Calculated properties

r2SCAN+rVV10 predicts that MnGa2Se4 (space group P-42m) has a m*_DOS (electrons) of 0.21 m_e, an effective DOS Nc (T = 300 K) of 2.4e+18 cm^-3, a ΔE to next CB (same spin) of 0.25 eV, an effective hole mass of 0.78 m_e, a mdh* of 2.4 m_e and a NV (300 K) of 9.5e+19 cm^-3.
r2SCAN+rVV10 gives NaZnCl3 (space group C2/c) a m*_DOS (electrons) of 0.46 m_e, an effective DOS Nc (T = 300 K) of 7.9e+18 cm^-3, an energy separation to the next conduction band of 1.03 eV, an effective hole mass of 9.5 m_e, a mdh* of 11 m_e and a NV (300 K) of 9.7e+20 cm^-3.
r2SCAN+U predicts that Ni3(AsO4)2 (space group Cmce) has a m*_DOS (electrons) of 0.24 m_e, an effective DOS Nc (T = 300 K) of 3e+18 cm^-3, a ΔE to next CB (same spin) of 0.56 eV, an energy distance to the bottom of the conduction band of opposite spin of 0.08 eV, an effective hole mass of 2.5 m_e and a mdh* of 1.7 m_e.
DFT-r2SCAN predicts that KAgCr2O7 (space group Pnma) has a m*_DOS (electrons) of 10 m_e, an effective DOS Nc (T = 300 K) of 8.4e+20 cm^-3, an energy separation to the next conduction band of 0.00 eV, an effective hole mass of 1.5 m_e, a mdh* of 7.5 m_e and a NV (300 K) of 5.2e+20 cm^-3.
DFT-r2SCAN gives LaCmZr2O7 (space group Imma) a m*_DOS (electrons) of 0.77 m_e, an effective DOS Nc (T = 300 K) of 1.7e+19 cm^-3, a ΔE to next CB (same spin) of 0.60 eV, an effective hole mass of 7.7 m_e, a mdh* of 14 m_e and a NV (300 K) of 1.2e+21 cm^-3.
r2SCAN+U+rVV10 gives C4H10CoKN2O7 (space group P2/c) a m*_DOS (electrons) of 24 m_e, an effective DOS Nc (T = 300 K) of 3e+21 cm^-3, an energy separation to the next conduction band of 0.00 eV, an effective hole mass of 5.3 m_e, an in-plane mh* of 5.8 m_e and a mdh* of 5.5 m_e.
r2SCAN+rVV10 predicts that Li2TlLaBr6 (space group R3) has a m*_DOS (electrons) of 46 m_e, an effective DOS Nc (T = 300 K) of 7.7e+21 cm^-3, an energy separation to the next conduction band of 0.01 eV, an effective hole mass of 3.3 m_e, a mdh* of 6.1 m_e and a NV (300 K) of 3.8e+20 cm^-3.
DFT-r2SCAN gives Ca3Cu3(AsO4)4 (space group C2) a m*_DOS (electrons) of 6.6 m_e, an effective DOS Nc (T = 300 K) of 4.3e+20 cm^-3, a ΔE to next CB (same spin) of 0.00 eV, an energy distance to the bottom of the conduction band of opposite spin of 0.03 eV, an effective hole mass of 5.7 m_e and a mdh* of 7.8 m_e.
DFT-r2SCAN predicts that Bi4Ru2O11 (space group P-1) has a m*_DOS (electrons) of 1.4 m_e, an effective DOS Nc (T = 300 K) of 4.2e+19 cm^-3, a ΔE to next CB (same spin) of 0.18 eV, an effective hole mass of 3.3 m_e, a mdh* of 4.6 m_e and a NV (300 K) of 2.5e+20 cm^-3.
r2SCAN+U predicts that CaCrP2O7 (space group P21/c) has a m*_DOS (electrons) of 7.5 m_e, an effective DOS Nc (T = 300 K) of 5.1e+20 cm^-3, a ΔE to next CB (same spin) of 0.01 eV, an effective hole mass of 49 m_e, a mdh* of 21 m_e and a NV (300 K) of 2.4e+21 cm^-3.
r2SCAN+rVV10 gives Ca2GeBr6 (space group P-31m) a m*_DOS (electrons) of 1.3 m_e, an effective DOS Nc (T = 300 K) of 3.9e+19 cm^-3, an energy separation to the next conduction band of 0.17 eV, an effective hole mass of 1.4 m_e, a mdh* of 1.4 m_e and a NV (300 K) of 4.2e+19 cm^-3.
DFT-r2SCAN gives ZnScInO4 (space group Imma) a m*_DOS (electrons) of 0.31 m_e, an effective DOS Nc (T = 300 K) of 4.3e+18 cm^-3, an energy separation to the next conduction band of 1.57 eV, an effective hole mass of 3.7 m_e, a mdh* of 8.9 m_e and a NV (300 K) of 6.6e+20 cm^-3.
r2SCAN+rVV10 gives C9H8ClN9O6 (space group P-1) a m*_DOS (electrons) of 7.1 m_e, an effective DOS Nc (T = 300 K) of 4.8e+20 cm^-3, an energy separation to the next conduction band of 0.00 eV, an effective hole mass of 12 m_e, a mdh* of 10 m_e and a NV (300 K) of 8.4e+20 cm^-3.
DFT-r2SCAN gives KPr(CO3)2 (space group C2/c) a m*_DOS (electrons) of 1.6 m_e, an effective DOS Nc (T = 300 K) of 5.2e+19 cm^-3, an energy separation to the next conduction band of 0.24 eV, an effective hole mass of 5.2 m_e, a mdh* of 6.7 m_e and a NV (300 K) of 4.3e+20 cm^-3.
r2SCAN+U predicts that Li2WF6 (space group P42/mnm) has a m*_DOS (electrons) of 14 m_e, an effective DOS Nc (T = 300 K) of 1.4e+21 cm^-3, a ΔE to next CB (same spin) of 0.00 eV, an energy distance to the bottom of the conduction band of opposite spin of 0.98 eV, an effective hole mass of 6.4 m_e and a mdh* of 3.5 m_e.
r2SCAN+rVV10 gives MnC12N4H8Se2Cl2 (space group P-1) a m*_DOS (electrons) of 7.2 m_e, an effective DOS Nc (T = 300 K) of 4.8e+20 cm^-3, a ΔE to next CB (same spin) of 0.02 eV, an effective hole mass of 7.5 m_e, a mdh* of 12 m_e and a NV (300 K) of 1e+21 cm^-3.
r2SCAN+rVV10 predicts that C16H21N3 (space group Cc) has a m*_DOS (electrons) of 4.9 m_e, an effective DOS Nc (T = 300 K) of 2.7e+20 cm^-3, an energy separation to the next conduction band of 0.00 eV, a mdh* of 21 m_e, a NV (300 K) of 2.3e+21 cm^-3 and an energy separation between the two highest valence bands of 0.00 eV.
DFT-r2SCAN gives CaB8O11(OH)4 (space group P21) a m*_DOS (electrons) of 0.66 m_e, an effective DOS Nc (T = 300 K) of 1.3e+19 cm^-3, an energy separation to the next conduction band of 1.13 eV, an effective hole mass of 4.8 m_e, a mdh* of 6.1 m_e and a NV (300 K) of 3.7e+20 cm^-3.
r2SCAN+U gives Y2MgCoO6 (space group P21/c) a m*_DOS (electrons) of 4.3 m_e, an effective DOS Nc (T = 300 K) of 2.2e+20 cm^-3, a ΔE to next CB (same spin) of 0.07 eV, an effective hole mass of 7.2 m_e, a mdh* of 7.8 m_e and a NV (300 K) of 5.4e+20 cm^-3.
DFT-r2SCAN gives Cs2KNa2ReO6 (space group C2/m) a m*_DOS (electrons) of 1.8 m_e, an effective DOS Nc (T = 300 K) of 5.9e+19 cm^-3, an energy separation to the next conduction band of 0.24 eV, an effective hole mass of 6.5 m_e, a mdh* of 8.2 m_e and a NV (300 K) of 5.9e+20 cm^-3.
r2SCAN+rVV10 gives NaSb2 (space group C2/m) a m*_DOS (electrons) of 0.30 m_e, an effective DOS Nc (T = 300 K) of 4.1e+18 cm^-3, an energy separation to the next conduction band of 0.94 eV, an effective hole mass of 0.24 m_e, a mdh* of 0.33 m_e and a NV (300 K) of 4.8e+18 cm^-3.
DFT-r2SCAN gives Sr10Al2ClF25 (space group Fd-3m) a m*_DOS (electrons) of 0.51 m_e, an effective DOS Nc (T = 300 K) of 9e+18 cm^-3, an energy separation to the next conduction band of 1.17 eV, a mdh* of 39 m_e, a NV (300 K) of 6.1e+21 cm^-3 and an energy separation between the two highest valence bands of 0.00 eV.
DFT-r2SCAN gives SrRhF6 (space group R-3) a m*_DOS (electrons) of 4.1 m_e, an effective DOS Nc (T = 300 K) of 2.1e+20 cm^-3, a ΔE to next CB (same spin) of 2.56 eV, an energy distance to the bottom of the conduction band of opposite spin of 2.35 eV, an effective hole mass of 11 m_e and a mdh* of 13 m_e.
DFT-r2SCAN gives CaZr(AsO4)2 (space group C2/m) a m*_DOS (electrons) of 1.2 m_e, an effective DOS Nc (T = 300 K) of 3.2e+19 cm^-3, an energy separation to the next conduction band of 1.00 eV, an effective hole mass of 3.6 m_e, a mdh* of 5.7 m_e and a NV (300 K) of 3.5e+20 cm^-3.